Crystal & Space group & System & Theory & Remark & Result \\
\hline
AgAuPdSn & Pmn21 & (100) surface, 7.0 Å film & PBEsol & - & surface energy 0.91 J/m² \\
ordered Sn0.5Ge0.25Si0.25O2 & C2, #5 & - & r²SCAN+D3(BJ)-ATM & - & mean electron mass 0.48 electron masses \\
zinc silicon nitride & R3m, #160 & neutral V(Zn), 28-atom cell & HSEsol & doubtful & calculated widest gap near the Fermi level 1.127 eV \\
rock-salt InAs & Fm-3m & (001) surface, 14.4 Å film & PBE & - & mean distance to the nearest neighbour 2.829 Å; distance between the film's outermost nuclei 11.66 Å; shortest distance between two atoms 2.764 Å \\